According to DFT (r2SCAN), MnCo3Al2 intermetallic [P-3m1, no. 164] has a density of states within about 0.4 eV of the Fermi level of 0.538 states/eV per atom, a spin polarisation near the Fermi level of 32.93 % and a largest spin moment on one atom of 3.173 μB.

According to TASK, B2Sb4N3P3 [P3m1] has a density of states within about 0.4 eV of the Fermi level of 0.256 states/eV per atom.

At the DFT-PBEsol level, Sr3Au6Zn3AlGa2 [F222, no. 22] (-0.5% isotropic strain within the (010) plane) shows a density of states within about 0.4 eV of the Fermi level of 0.456 states/eV per atom, an energy relative to the unstrained cell of 0.158 meV/atom and a mean in-plane stress, positive in tension of -0.234 GPa.

At the DFT (r2SCAN) level, Y5Rh2O12 (yttrium rhodium oxide) [C2/m, no. 12] (external pressure of 16 GPa) shows a density of states within about 0.4 eV of the Fermi level of 0.221 states/eV per atom, a spin polarisation near the Fermi level of -81.95 % and a largest spin moment on one atom of 0.753 μB.

According to revTPSS, NiAgB2F8 [P-3m1, no. 164] (remark: doubtful: the average over energy may be far from the value at the Fermi level itself, and can even change the other way) has a density of states within about 0.4 eV of the Fermi level of 0.297 states/eV per atom.

According to HSE12s, Pt4Ni3 intermetallic [R3, no. 146] (magnetic ordering: ferromagnetic) has a density of states within about 0.4 eV of the Fermi level of 0.405 states/eV per atom, a spin polarisation near the Fermi level of -29.05 % and a largest spin moment on one atom of 1.598 μB.

According to DFT (r2SCAN), NbCoNiAl intermetallic [P4/nmm, no. 129] has a density of states within about 0.4 eV of the Fermi level of 0.437 states/eV per atom and a spin polarisation near the Fermi level of -8.65 %.

According to DFT-PBEsol, Y4Co2Sn5 intermetallic [C2/m, no. 12] (-1% isotropic strain within the (010) plane) has a density of states within about 0.4 eV of the Fermi level of 0.647 states/eV per atom, an energy relative to the unstrained cell of 2.123 meV/atom and a mean in-plane stress, positive in tension of -1.582 GPa.

At the DFT (r2SCAN) level, Mn6B2Si [Immm, no. 71] (-2.4% isotropic strain within the (100) plane) shows a density of states within about 0.4 eV of the Fermi level of 0.990 states/eV per atom, an energy relative to the unstrained cell of 20.46 meV/atom and a mean in-plane stress, positive in tension of -14.62 GPa.

According to LAK, Zr3W3C5 [Cm] has a density of states within about 0.4 eV of the Fermi level of 0.356 states/eV per atom.

At the TASK level, PdNi7Ge4 [P-3m1] shows a density of states within about 0.4 eV of the Fermi level of 0.503 states/eV per atom.

According to rev-vdW-DF2, VSb3S8 [R-3m, no. 166] has a density of states within about 0.4 eV of the Fermi level of 0.357 states/eV per atom, a spin polarisation near the Fermi level of 8.73 % and a largest spin moment on one atom of 0.639 μB.